Relaxed structures from a DFT study of As on O's site at the threading mixed (a+c) dislocation in ZnO (P63mc)

They can include metastable forms and reference structures, such as a clean host or a free molecule. Learned potentials proposed many of the starting structures, and made any amorphous part.

The defect in the dipole's cell (AsO335Zn336, charge +1), relaxed in r2SCAN:
672
Lattice="19.4025 -19.5811 2.2742 19.1206 19.5811 -3.3933 0 0 10.4225" pbc="T T T"
O 21.9 9.298 -1.958
O 17.122 12.099 -1.971
O 23.56 12.122 -1.981
O 20.357 12.099 -1.903
Zn 28.362 7.487 -1.77
O 18.969 14.903 -1.776
O 22.168 14.919 -1.795
O 15.746 15.008 -1.773
Zn 13.836 10.205 -1.651
Zn 26.733 10.248 -1.614
O 20.913 17.713 -1.562
O 17.729 17.744 -1.52
Zn 26.886 4.748 -1.372
Zn 25.157 7.485 -1.43
Zn 17.031 10.192 -1.41
Zn 23.52 10.256 -1.384
Zn 15.49 13.053 -1.413
Zn 25.191 13.055 -1.398
Zn 18.695 7.406 -1.311
Zn 21.951 7.453 -1.283
Zn 20.286 10.218 -1.316
Zn 18.737 13.005 -1.256
Zn 21.975 13.033 -1.263
Zn 23.729 4.688 -1.157
Zn 20.511 4.66 -1.116
Zn 17.411 15.847 -1.076
Zn 20.582 15.825 -1.077
Zn 28.888 2.107 -1.039
Zn 35.759 0.913 -0.909
Zn 32.535 1.292 -0.907
Zn 22.54 1.905 -0.855
Zn 25.724 1.944 -0.926
Zn 19.355 18.639 -0.818
Zn 30.629 -0.514 -0.711
O 32.914 4.766 -0.655
Zn 24.475 -0.875 -0.553
Zn 27.587 -0.76 -0.554
O 8.457 1.937 -0.518
O 11.654 1.881 -0.543
Zn 34.599 3.756 -0.398
O 7.223 4.699 -0.291
As 31.973 -4.111 -0.158
Zn 26.499 -3.649 -0.218
Zn 29.679 -3.389 -0.193
Zn 13.009 0.55 -0.23
O 10.555 4.614 -0.135
O 9.029 7.461 -0.099
Zn 6.856 0.928 0.018
Zn 10.033 0.87 -0.006
O 29.875 4.774 0.026
O 10.696 10.285 0.031
Zn 17.02 -3.753 0.132
Zn 3.662 0.916 0.054
O 12.309 7.367 0.16
O 28.263 7.534 0.195
Zn 5.59 3.731 0.25
Zn 8.837 3.706 0.303
O 13.958 4.392 0.342
O 13.877 10.272 0.343
Zn 31.687 -6.468 0.437
Zn 31.577 4.012 0.445
Zn 7.36 6.531 0.426
O 26.66 10.295 0.354
Zn 12.127 3.558 0.507
O 15.474 7.342 0.485
O 25.116 7.487 0.538
O 12.341 -4.737 0.629
O 26.852 4.711 0.594
Zn 10.593 6.452 0.594
Zn 29.936 6.638 0.618
O 17.06 10.215 0.58
O 23.481 10.284 0.589
O 15.53 13.09 0.577
O 25.122 13.114 0.575
Zn 15.575 -6.584 0.676
O 18.719 7.397 0.675
O 21.947 7.445 0.693
O 20.28 10.242 0.664
O 18.725 13.057 0.73
O 21.935 13.082 0.715
O 10.741 -7.498 0.797
O 17.248 4.539 0.766
O 23.74 4.646 0.817
Zn 12.229 9.251 0.788
Zn 28.332 9.385 0.813
O 33.986 -1.604 0.921
O 28.974 1.974 0.936
O 20.529 4.618 0.868
Zn 13.826 6.305 0.931
O 17.341 15.902 0.909
O 20.524 15.886 0.905
Zn 14.043 -3.934 1.034
Zn 13.828 12.15 0.961
O 35.802 1.066 1.074
O 32.585 1.362 1.067
O 19.371 1.825 1.144
O 22.578 1.845 1.127
O 25.79 1.854 1.057
Zn 26.772 6.602 1.08
Zn 15.412 9.232 1.083
Zn 25.124 9.352 1.129
O 7.592 -7.474 1.187
Zn 12.42 -6.597 1.214
O 9.299 -4.697 1.207
O 30.632 -0.552 1.235
O 16.163 1.71 1.167
Zn 28.488 3.85 1.157
O 19.28 18.693 1.158
Zn 15.58 3.612 1.345
Zn 17.081 6.454 1.252
Zn 23.58 6.538 1.316
Zn 18.668 9.278 1.263
Zn 21.914 9.32 1.279
Zn 17.099 12.062 1.255
Zn 20.351 12.092 1.327
Zn 23.572 12.126 1.259
Zn 10.818 -9.347 1.4
Zn 33.729 -3.491 1.362
O 24.532 -0.953 1.425
O 27.704 -0.923 1.409
Zn 20.349 6.515 1.371
Zn 15.753 14.858 1.36
Zn 22.153 14.898 1.447
O 6.213 -4.643 1.477
O 11.331 -1.957 1.507
O 14.92 -1.384 1.537
O 18.114 -1.027 1.537
O 21.33 -0.964 1.466
Zn 18.898 3.717 1.541
Zn 25.364 3.745 1.463
Zn 18.945 14.868 1.48
Zn 35.667 -0.82 1.553
Zn 22.158 3.733 1.564
O 34.526 3.89 1.558
Zn 9.252 -6.58 1.701
O 23.338 -3.75 1.744
O 8.175 -1.829 1.657
Zn 32.499 -0.593 1.664
O 12.967 0.58 1.724
Zn 17.718 17.669 1.743
Zn 20.894 17.676 1.678
Zn 10.948 -3.845 1.757
O 20.123 -3.763 1.836
O 26.598 -3.744 1.766
O 4.984 -1.838 1.767
Zn 24.204 0.957 1.831
Zn 27.456 1.019 1.766
Zn 30.704 1.552 1.811
O 29.952 -3.688 1.919
Zn 17.819 0.898 1.908
Zn 20.99 0.943 1.874
Zn 34.238 1.98 1.872
O 23.36 -14.884 1.967
O 21.901 -6.549 2.008
O 25.145 -6.539 1.965
O 10.053 0.948 1.965
O 3.689 0.961 2.034
O 6.887 0.98 1.996
O 20.14 -14.891 2.06
O 21.901 -12.115 2.114
O 25.149 -12.099 2.073
O 23.569 -9.327 2.081
O 26.834 -9.306 2.114
O 28.42 -6.494 2.077
O 16.959 -3.889 2.091
Zn 7.835 -3.718 2.092
Zn 29.393 -1.736 2.111
Zn 14.851 0.621 2.09
O 20.339 -9.345 2.201
O 18.689 -6.597 2.212
Zn 4.657 -3.724 2.249
Zn 19.755 -1.863 2.248
Zn 22.946 -1.851 2.175
Zn 26.141 -1.836 2.155
O 5.614 3.778 2.234
O 16.979 -14.837 2.278
O 18.691 -12.096 2.298
Zn 13.05 -1.467 2.328
Zn 9.835 -0.977 2.341
O 31.376 3.687 2.287
O 8.881 3.776 2.292
Zn 19.862 -18.69 2.399
Zn 24.962 -4.634 2.449
Zn 16.58 -1.979 2.356
Zn 6.607 -0.922 2.439
O 7.38 6.57 2.407
O 17.113 -9.334 2.483
O 31.689 -6.382 2.471
Zn 21.753 -4.649 2.496
Zn 28.253 -4.569 2.515
Zn 3.404 -0.933 2.511
O 12.212 3.668 2.509
Zn 21.774 -15.874 2.568
O 15.486 -12.08 2.637
Zn 23.533 -7.443 2.648
O 15.485 -6.55 2.64
Zn 33.051 4.661 2.609
O 10.637 6.494 2.581
O 29.851 6.54 2.585
Zn 18.589 -15.893 2.704
Zn 23.537 -13.055 2.679
Zn 25.198 -10.237 2.714
Zn 26.769 -7.412 2.673
Zn 18.623 -4.699 2.688
Zn 11.736 1.732 2.678
Zn 5.3 1.884 2.72
Zn 8.501 1.869 2.716
Zn 20.327 -13.071 2.788
Zn 21.981 -10.264 2.765
Zn 28.427 -10.248 2.813
Zn 20.347 -7.473 2.779
Zn 2.108 1.867 2.772
O 12.271 9.266 2.784
O 28.257 9.323 2.779
O 13.916 -9.31 2.904
Zn 30.005 -7.396 2.859
O 13.842 -3.667 2.886
Zn 7.242 4.669 2.936
O 13.881 6.312 2.934
Zn 17.154 -13.038 3.047
Zn 18.78 -10.254 2.965
Zn 31.561 -4.457 2.977
O 26.697 6.522 3.048
O 13.878 12.161 2.965
O 12.312 -12.051 3.113
Zn 17.161 -7.47 3.081
O 28.358 3.703 3.127
Zn 10.537 4.569 3.079
Zn 8.999 7.449 3.122
O 15.448 9.23 3.078
O 25.078 9.316 3.098
O 12.329 -6.509 3.182
Zn 15.498 -4.662 3.185
O 17.114 6.423 3.241
O 18.676 9.274 3.246
Zn 10.629 10.274 3.25
O 17.095 12.1 3.247
O 23.551 12.127 3.231
Zn 15.593 -10.243 3.317
O 33.503 -3.562 3.305
Zn 30.034 4.718 3.27
O 20.341 6.476 3.35
O 23.536 6.485 3.29
O 21.895 9.301 3.254
O 20.343 12.106 3.307
O 10.73 -9.283 3.366
O 15.645 3.538 3.351
O 25.288 3.661 3.434
Zn 12.24 7.351 3.369
Zn 28.356 7.491 3.442
O 22.134 14.926 3.424
O 15.605 14.95 3.36
Zn 13.993 -12.985 3.484
Zn 14.002 -7.467 3.549
O 35.573 -0.799 3.524
O 18.906 3.653 3.53
O 22.122 3.663 3.543
Zn 13.841 4.387 3.523
O 18.886 14.915 3.463
O 32.447 -0.581 3.63
Zn 13.816 10.244 3.553
Zn 26.729 10.25 3.598
O 9.161 -6.505 3.669
O 10.803 -3.707 3.72
O 27.363 0.928 3.747
Zn 15.413 7.329 3.697
O 17.651 17.701 3.719
O 20.875 17.712 3.658
Zn 12.407 -10.212 3.769
O 24.137 0.871 3.811
O 30.629 1.361 3.781
Zn 26.883 4.745 3.841
Zn 25.154 7.486 3.782
Zn 17.025 10.19 3.808
Zn 23.517 10.258 3.828
Zn 15.455 13.029 3.83
Zn 25.185 13.056 3.814
Zn 12.51 -4.676 3.88
O 17.778 0.827 3.884
O 20.944 0.866 3.852
O 34.235 2.09 3.851
Zn 18.695 7.407 3.902
Zn 21.951 7.454 3.929
Zn 20.282 10.223 3.897
Zn 10.839 -7.45 4.044
Zn 33.933 -1.667 4.039
O 14.77 0.57 4.049
Zn 17.21 4.591 3.975
Zn 18.719 13.003 3.957
Zn 21.965 13.035 3.952
O 7.737 -3.635 4.063
O 26.098 -1.914 4.13
O 29.299 -1.846 4.093
Zn 20.512 4.66 4.095
Zn 23.732 4.683 4.052
Zn 17.25 15.804 4.139
Zn 20.53 15.821 4.134
O 4.585 -3.657 4.226
O 19.703 -1.938 4.225
O 22.898 -1.922 4.152
Zn 28.887 2.109 4.185
O 16.58 -2.108 4.331
O 12.959 -1.327 4.29
O 9.738 -0.883 4.327
Zn 35.797 0.98 4.344
Zn 32.541 1.315 4.335
Zn 25.739 1.925 4.278
O 19.886 -18.626 4.38
Zn 7.634 -7.458 4.433
O 24.92 -4.679 4.43
O 6.524 -0.846 4.418
Zn 16.147 1.844 4.377
Zn 19.35 1.897 4.37
Zn 22.548 1.901 4.355
Zn 19.289 18.618 4.389
O 21.784 -15.825 4.547
Zn 9.333 -4.723 4.457
O 21.687 -4.697 4.469
O 28.22 -4.619 4.517
O 3.333 -0.87 4.489
Zn 30.644 -0.513 4.479
O 23.503 -7.456 4.625
Zn 27.656 -0.82 4.614
O 32.92 4.787 4.559
O 18.582 -15.807 4.678
O 23.537 -13.02 4.656
O 21.953 -10.247 4.738
O 25.198 -10.221 4.694
O 20.282 -7.488 4.747
O 26.773 -7.423 4.661
O 18.522 -4.762 4.654
Zn 6.21 -4.661 4.721
Zn 21.307 -0.892 4.695
Zn 24.497 -0.884 4.657
O 2.048 1.917 4.747
O 5.25 1.939 4.697
O 8.461 1.938 4.694
O 11.656 1.883 4.668
O 20.305 -13.028 4.761
O 28.45 -10.236 4.8
Zn 11.25 -2.081 4.75
Zn 14.887 -1.309 4.77
Zn 18.096 -0.917 4.761
Zn 34.603 3.781 4.81
O 18.723 -10.246 4.932
O 30.029 -7.416 4.86
Zn 8.139 -1.881 4.891
O 7.227 4.701 4.921
O 17.098 -12.994 5.011
O 17.064 -7.509 5.047
O 31.549 -4.496 5.048
Zn 23.303 -3.685 4.97
Zn 26.523 -3.668 4.971
Zn 4.958 -1.874 5.003
Zn 13.01 0.55 4.981
O 15.336 -4.774 5.139
Zn 20.119 -3.682 5.069
Zn 29.741 -3.516 5.103
O 10.557 4.617 5.077
O 9.031 7.464 5.113
Zn 18.334 -17.694 5.155
Zn 23.407 -14.909 5.202
Zn 21.903 -6.495 5.244
Zn 25.116 -6.489 5.198
Zn 6.862 0.928 5.231
Zn 10.036 0.87 5.206
O 29.856 4.793 5.234
O 10.691 10.298 5.245
Zn 20.219 -14.911 5.301
Zn 25.156 -12.099 5.305
O 15.505 -10.266 5.282
Zn 23.574 -9.299 5.316
Zn 26.806 -9.286 5.34
Zn 28.354 -6.443 5.307
Zn 17.02 -3.751 5.343
Zn 3.673 0.918 5.269
O 13.886 -13.038 5.447
Zn 21.942 -12.112 5.353
Zn 20.376 -9.318 5.443
O 12.309 7.376 5.37
O 28.257 7.542 5.406
Zn 17.081 -14.878 5.525
Zn 18.762 -12.104 5.542
O 13.89 -7.518 5.513
Zn 18.726 -6.54 5.456
Zn 33.277 -3.72 5.539
Zn 5.595 3.732 5.464
Zn 8.84 3.707 5.515
O 13.865 10.306 5.547
Zn 31.585 -6.476 5.576
Zn 31.565 4.058 5.644
O 13.957 4.397 5.553
Zn 7.363 6.533 5.639
O 26.656 10.299 5.565
O 12.314 -10.263 5.734
Zn 17.179 -9.341 5.727
Zn 12.129 3.56 5.718
O 15.469 7.357 5.694
O 25.112 7.491 5.749
O 12.338 -4.734 5.841
O 26.849 4.716 5.806
Zn 10.596 6.455 5.805
Zn 29.931 6.655 5.835
O 17.048 10.238 5.795
O 23.476 10.288 5.8
O 15.49 13.141 5.82
O 25.117 13.116 5.786
Zn 15.573 -12.122 5.881
Zn 15.573 -6.581 5.886
O 18.713 7.408 5.887
O 21.941 7.451 5.904
O 20.273 10.249 5.875
O 18.711 13.06 5.938
O 21.926 13.085 5.927
O 10.737 -7.494 6.008
O 17.245 4.546 5.976
O 23.732 4.654 6.026
Zn 12.23 9.261 5.995
Zn 28.329 9.393 6.026
O 33.802 -1.878 6.057
O 20.525 4.624 6.079
Zn 13.826 6.311 6.142
O 17.219 15.876 6.127
O 20.486 15.884 6.114
Zn 14.002 -9.353 6.151
Zn 14.041 -3.931 6.245
O 28.976 1.983 6.156
Zn 13.793 12.185 6.19
O 35.768 0.948 6.32
O 32.608 1.27 6.303
O 22.571 1.851 6.337
O 25.772 1.871 6.258
Zn 26.769 6.607 6.291
Zn 15.399 9.251 6.29
Zn 25.12 9.356 6.34
Zn 12.413 -12.103 6.36
O 7.587 -7.471 6.398
Zn 12.418 -6.595 6.426
O 9.293 -4.694 6.419
O 30.619 -0.564 6.422
O 16.161 1.712 6.377
O 19.367 1.829 6.355
Zn 28.487 3.859 6.374
O 19.238 18.682 6.365
Zn 17.076 6.462 6.461
Zn 23.574 6.545 6.527
Zn 18.656 9.293 6.473
Zn 21.907 9.326 6.489
Zn 17.069 12.095 6.463
Zn 20.337 12.101 6.54
Zn 23.565 12.131 6.471
Zn 10.813 -9.344 6.611
O 24.513 -0.944 6.634
O 27.646 -0.881 6.579
Zn 15.58 3.615 6.556
Zn 20.343 6.522 6.581
Zn 15.565 14.931 6.642
O 6.199 -4.639 6.691
O 11.327 -1.956 6.719
O 14.917 -1.384 6.748
O 18.11 -1.025 6.748
O 21.321 -0.96 6.676
Zn 35.483 -0.969 6.737
Zn 25.356 3.757 6.671
Zn 18.88 14.884 6.663
Zn 22.126 14.905 6.651
Zn 18.895 3.721 6.751
Zn 22.153 3.738 6.774
O 34.531 3.859 6.765
Zn 9.248 -6.579 6.913
O 8.167 -1.829 6.87
Zn 32.478 -0.692 6.886
O 12.965 0.58 6.934
Zn 17.657 17.664 6.918
Zn 20.865 17.677 6.879
Zn 10.943 -3.844 6.969
O 20.118 -3.761 7.046
O 23.322 -3.747 6.952
O 26.555 -3.728 6.962
O 4.966 -1.837 6.982
Zn 24.196 0.965 7.04
Zn 27.433 1.046 6.964
Zn 30.718 1.534 7.005
O 18.271 -17.643 7.13
O 29.785 -3.583 7.092
Zn 17.816 0.9 7.119
Zn 20.985 0.946 7.084
Zn 34.239 1.951 7.082
O 23.367 -14.88 7.179
O 21.902 -6.548 7.22
O 25.146 -6.535 7.18
O 10.049 0.948 7.177
O 3.678 0.957 7.249
O 6.881 0.979 7.209
O 20.155 -14.878 7.272
O 21.908 -12.11 7.325
O 25.153 -12.096 7.285
O 23.573 -9.325 7.293
O 26.836 -9.302 7.326
O 28.423 -6.472 7.304
O 16.956 -3.888 7.302
Zn 7.825 -3.718 7.304
Zn 29.307 -1.631 7.317
Zn 14.849 0.623 7.301
O 20.342 -9.343 7.412
O 18.69 -6.596 7.423
Zn 22.934 -1.849 7.385
Zn 26.12 -1.821 7.365
O 5.61 3.777 7.447
O 16.99 -14.825 7.491
O 18.697 -12.091 7.509
Zn 4.636 -3.725 7.462
Zn 19.75 -1.862 7.46
Zn 13.047 -1.465 7.539
O 31.384 3.671 7.473
O 8.878 3.775 7.504
Zn 19.881 -18.68 7.615
O 31.661 -6.374 7.583
Zn 16.577 -1.978 7.567
Zn 9.829 -0.978 7.553
O 7.381 6.571 7.619
O 17.115 -9.331 7.694
Zn 21.743 -4.649 7.709
Zn 24.936 -4.63 7.66
Zn 28.157 -4.56 7.748
Zn 3.376 -0.938 7.722
Zn 6.594 -0.924 7.651
O 12.211 3.666 7.72
Zn 21.783 -15.869 7.783
O 15.491 -12.072 7.847
Zn 31.354 -4.469 7.751
Zn 33.06 4.641 7.817
O 10.635 6.492 7.791
O 29.858 6.53 7.799
Zn 18.606 -15.868 7.926
Zn 23.542 -13.052 7.892
Zn 25.2 -10.235 7.928
Zn 23.533 -7.442 7.861
Zn 26.768 -7.412 7.888
O 15.485 -6.549 7.851
Zn 18.619 -4.698 7.901
Zn 11.733 1.731 7.889
Zn 5.291 1.882 7.931
Zn 8.496 1.868 7.927
Zn 20.334 -13.061 8.002
Zn 21.984 -10.26 7.977
Zn 28.427 -10.247 8.027
Zn 20.347 -7.471 7.991
Zn 2.088 1.856 7.982
O 12.281 9.253 7.99
O 28.261 9.319 7.991
O 13.917 -9.307 8.116
Zn 30.001 -7.394 8.102
O 13.841 -3.666 8.098
Zn 7.24 4.669 8.147
O 13.883 6.306 8.145
Zn 18.782 -10.249 8.176
O 13.936 12.1 8.191
Zn 17.158 -13.026 8.258
O 12.311 -12.046 8.325
Zn 17.162 -7.467 8.293
O 28.365 3.713 8.34
Zn 10.535 4.566 8.29
O 26.7 6.525 8.259
Zn 9.001 7.452 8.333
O 15.469 9.209 8.283
O 25.082 9.315 8.309
O 12.328 -6.508 8.393
Zn 15.497 -4.661 8.397
Zn 15.595 -10.235 8.529
Zn 30.054 4.706 8.484
O 17.119 6.415 8.45
O 23.537 6.487 8.501
O 18.681 9.271 8.456
Zn 10.646 10.275 8.46
O 10.728 -9.279 8.577
O 15.645 3.536 8.562
O 25.285 3.673 8.644
O 20.342 6.476 8.56
Zn 12.241 7.343 8.58
Zn 13.997 -12.965 8.699
O 33.121 -3.739 8.714
O 35.447 -0.889 8.714
O 18.906 3.651 8.741
Zn 13.841 4.382 8.734
Zn 14.001 -7.464 8.761
O 32.421 -0.63 8.848
O 22.121 3.666 8.754
O 9.159 -6.503 8.88
O 10.8 -3.706 8.932
Zn 15.419 7.317 8.909
Zn 12.406 -10.205 8.981
O 24.131 0.88 9.022
O 27.34 0.959 8.95
O 30.626 1.354 8.977
Zn 12.508 -4.675 9.091
O 17.776 0.826 9.095
O 20.941 0.866 9.063
O 34.228 2.073 9.056
Zn 17.211 4.586 9.188
Zn 10.838 -7.446 9.256
O 7.731 -3.635 9.274
O 26.076 -1.902 9.345
O 29.197 -1.728 9.281
O 14.769 0.569 9.26
O 4.57 -3.657 9.437
O 19.699 -1.94 9.437
O 22.888 -1.924 9.363
Zn 33.825 -1.782 9.371
O 16.578 -2.109 9.543
O 12.957 -1.327 9.501
O 9.734 -0.884 9.538
O 19.867 -18.648 9.594
Zn 7.63 -7.454 9.645
O 24.918 -4.677 9.642
O 6.516 -0.848 9.63
Zn 16.146 1.843 9.589
Zn 19.347 1.897 9.582
Zn 9.329 -4.721 9.668
O 21.686 -4.699 9.682
O 28.207 -4.583 9.746
O 3.314 -0.874 9.699
O 21.777 -15.834 9.761
O 23.512 -7.455 9.837
O 18.57 -15.846 9.899
O 23.537 -13.021 9.869
O 25.205 -10.215 9.907
O 26.801 -7.409 9.874
O 18.522 -4.764 9.866
Zn 6.199 -4.658 9.931
Zn 21.3 -0.891 9.908
O 5.243 1.936 9.908
O 20.301 -13.04 9.975
O 21.954 -10.25 9.95
O 28.459 -10.231 10.013
O 20.285 -7.491 9.959
Zn 11.247 -2.08 9.961
Zn 14.885 -1.31 9.981
Zn 18.093 -0.917 9.973
O 2.032 1.909 9.958
O 18.723 -10.252 10.144
O 30.093 -7.406 10.099
Zn 8.133 -1.88 10.101
O 17.097 -13.007 10.223
Zn 23.298 -3.685 10.185
Zn 4.945 -1.872 10.21
O 17.066 -7.513 10.259
O 15.338 -4.777 10.35
Zn 20.119 -3.684 10.282
Zn 18.298 -17.741 10.364
Zn 23.401 -14.911 10.413
Zn 25.131 -6.49 10.407
Zn 20.207 -14.927 10.513
Zn 25.156 -12.096 10.515
O 15.506 -10.274 10.494
Zn 23.577 -9.3 10.528
Zn 21.907 -6.498 10.455
Zn 28.399 -6.427 10.514
Zn 21.938 -12.117 10.565
Zn 26.815 -9.276 10.552
Zn 17.078 -14.891 10.737
O 13.891 -13.053 10.66
Zn 20.376 -9.321 10.655
O 13.892 -7.521 10.724
Zn 18.728 -6.543 10.668
Zn 18.76 -12.11 10.755
O 12.317 -10.269 10.945
Zn 17.18 -9.345 10.939
Zn 15.576 -12.129 11.095
Zn 14.004 -9.357 11.362
Zn 12.419 -12.109 11.571
O 18.239 -17.675 12.337
